Calculated properties

PBEsol on r2SCAN+rVV10 geometries predicts that a metal-ferroelectric-metal stack of (111)-oriented Pca2_1 Hf0.5Zr0.5O2 and Ir(111) electrodes at zero bias (6 cation planes thick, ordered alloy, fcc Ir strained to fit the film, abrupt single-domain model, polarization counted from cubic fluorite, with 1/2 O removed for each outermost cation at its top interface, polarized toward the top interface) (remark: not checked against measurements) has an electric field in the film perpendicular to the interfaces (positive in the polarisation direction) of -0.6 MV/cm.
LDA on r2SCAN+rVV10 geometries gives a shorted capacitor of polar (Pca21) Hf0.5Zr0.5O2 (001) between Mo(110) electrodes (8 cation planes thick, ordered alloy, bcc Mo strained to fit the film, abrupt single-domain model, polarization counted from cubic fluorite, with 1/2 H added for each outermost cation at its top interface, polarized away from the top interface) (remark: not checked against measurements) an electric field in the film perpendicular to the interfaces (positive in the polarisation direction) of -0.1 MV/cm.
PBEsol on r2SCAN+rVV10 geometries predicts that a short-circuited TiN(111)/Hf0.5Zr0.5O2(001)/TiN(111) capacitor with N-terminated electrodes and monoclinic P21/c Hf0.5Zr0.5O2 (8 cation planes thick, ordered alloy, clamped to the polar phase's lattice, twofold axis a along the polar phase's long axis, rock-salt TiN strained to fit the film, abrupt single-domain model) (remark: not checked against measurements; an electrode reconstructed) has a through-thickness electric field in the film (absolute value) of 0.6 MV/cm.
r2SCAN+rVV10 gives the bottom Pt(111) / wurtzite Al0.67Sc0.33N (0001) / top Au(111) capacitor at short circuit (8 cation planes thick, ordered alloy with zigzag chains of the rarer cation, fcc Pt and fcc Au strained to fit the film, abrupt single-domain model, polarized toward the top interface) (remark: not checked against measurements) an electric field in the film perpendicular to the interfaces (positive in the polarisation direction) of -1.8 MV/cm.
TASK on r2SCAN+rVV10 geometries gives a short-circuited RuO2(100)/HfO2(001)/RuO2(100) capacitor with O-terminated electrodes and monoclinic P21/c HfO2 (8 cation planes thick, clamped to the polar phase's lattice, twofold axis a along the polar phase's long axis, rutile RuO2 strained to fit the film, single domain) (remark: not checked against measurements; an electrode reconstructed; an interface reacted) a through-thickness electric field in the film (absolute value) of 0.0 MV/cm.
PBEsol on r2SCAN+rVV10 geometries gives a zero-bias MIM junction of FE Hf0.5Zr0.5O2(001) (Pca2_1) with Re(0001) on both sides (film thickness 8 cation planes, ordered cation arrangement, misfit strain taken up by hcp Re, sharp interfaces, no domain walls, P measured from cubic fluorite) (remark: not checked against measurements; the electrode is strained by up to 5.5%) an electric field in the film perpendicular to the interfaces (positive in the polarisation direction) of 4.9 MV/cm.
r2SCAN+rVV10 predicts that a zero-bias MIM junction of FE Hf0.5Zr0.5O2(001) (Pca2_1) with W(110) on both sides (8 cation planes thick, ordered alloy, bcc W strained to fit the film, abrupt single-domain model, polarization counted from cubic fluorite, with V in place of all the outermost cations and 1/2 O added for each outermost cation at its top interface, polarized toward the top interface) (remark: not checked against measurements; sensitive to spin) has an electric field in the film perpendicular to the interfaces (positive in the polarisation direction) of 5.2 MV/cm.
TASK on r2SCAN+rVV10 geometries gives a shorted capacitor of wurtzite AlN (0001) between Ru(0001) electrodes (8 cation planes thick, hcp Ru strained to fit the film, abrupt single-domain model, with 1/3 N removed for each outermost cation at its top interface, polarized toward the top interface) (remark: not checked against measurements) an electric field in the film perpendicular to the interfaces (positive in the polarisation direction) of -15.4 MV/cm.
PBEsol on r2SCAN+rVV10 geometries predicts that tetragonal-phase (P4mm) PbZr0.5Ti0.5O3(001) with SrO-terminated SrVO3(001) top and bottom contacts shorted together (17 cation planes, (Zr,Ti)O2-terminated ordered alloy, Pm-3m perovskite SrVO3 strained to fit the film, abrupt monodomain) (remark: not checked against measurements; sensitive to spin; carriers spilled into the film in r2SCAN+rVV10, so barriers and fields reflect a pinned band edge, not the interface) has an electric field in the film perpendicular to the interfaces (positive in the polarisation direction) of -5.0 MV/cm.
self-consistent HSE06 on r2SCAN+rVV10 geometries gives a zero-bias MIM junction of FE Hf0.5Zr0.5O2(001) (Pca2_1) with Pd(111) on both sides (8 cation layers, ordered cation arrangement, fcc palladium pseudomorphic to the film, single ferroelectric domain, abrupt junctions, P relative to centrosymmetric cubic fluorite) (remark: not checked against measurements; the electrode is strained by up to 5.4%; a hybrid is unreliable in the metal) an electric field in the film perpendicular to the interfaces (positive in the polarisation direction) of 3.9 MV/cm.
LDA on r2SCAN+rVV10 geometries gives a wurtzite Ga0.67Sc0.33N(0001) capacitor with short-circuited W(110) electrodes (8 cation planes thick, ordered alloy with zigzag chains of the minority cation, bcc W strained to the film, single domain) (remark: not checked against measurements; an interface reacted) an electric field in the film perpendicular to the interfaces (positive in the polarisation direction) of 3.4 MV/cm.
r2SCAN+rVV10 gives a shorted capacitor of polar (Pca21) ZrO2 (111) between Pd(111) electrodes (6 cation planes thick, fcc Pd strained to fit the film, abrupt single-domain model, polarization counted from cubic fluorite) (remark: not checked against measurements) an electric field in the film perpendicular to the interfaces (positive in the polarisation direction) of -1.0 MV/cm.